compound	case	theory	remark	mole fraction (at the temperature where the vapor pressure is 1 Torr)
gaseous ZnBr2 in the saturated vapor over solid ZnBr2	framework structure (I41/acd), 16 formula units in the primitive cell	PBE0-D4//rev-vdW-DF2	the same calculation in rev-vdW-DF2 missed its lab check on differences between like compounds; melting and decomposition are ignored	0.99
gaseous BiC4H10 in the saturated vapor over solid Bi2(Et)4	molecular solid crystallizing in P21/c, primitive cell containing 2 formula units	r²SCAN+rVV10//rev-vdW-DF2	the same calculation in rev-vdW-DF2 missed its lab check on differences between like compounds; melting and decomposition are ignored	5e-07